## orthorhombic Pd4Au5 [Immm, orthorhombic]
r2SCAN results
density of states within about 0.2 eV of the Fermi level: 0.503 states/eV per atom

## Zr4GeC2As, slab model of the (11-20) surface, approx. thickness 8 Å, Sc instead of the outermost Zr
HSE06 results
density of states within about 0.2 eV of the Fermi level: 0.291 states/eV per atom

## monoclinic HfTa2Te6 [C2/m, monoclinic], freestanding sheet, 2-layer stack
r²SCAN+D3(BJ) results
density of states within about 0.2 eV of the Fermi level: 0.568 states/eV per atom

## CoNiCu3Al5 [P4mm]
HSE06 results
density of states within about 0.2 eV of the Fermi level: 0.147 states/eV per atom
spin polarisation near the Fermi level: 8.73 %
largest spin moment on one atom: 1.140 μB

## (100) tetragonal Lu2Cu2In surface [P4/mbm, tetragonal], 10.9 Å thick film
WC results
density of states within about 0.2 eV of the Fermi level: 0.773 states/eV per atom

## Hf2Mo2C3 [C2/m], (110) surface, 9.0 Å film
rev-vdW-DF2 results
density of states within about 0.2 eV of the Fermi level: 0.485 states/eV per atom

## (110) tetragonal Ti2NbPd surface [P4/mmm, tetragonal], 6.7 Å thick film
r²SCAN+SOC results
density of states within about 0.2 eV of the Fermi level: 1.483 states/eV per atom

## LiMnIrO6 [P312], (11-20) surface, 10.0 Å film
PBEsol results
remark: doubtful
density of states within about 0.2 eV of the Fermi level: 0.387 states/eV per atom
spin polarisation near the Fermi level: 63.81 %
largest spin moment on one atom: 2.091 μB